Compound  Space group  Method  Electron effective mass [m_e]
ZrSi5N8  Pm, No. 6  PBE  1.09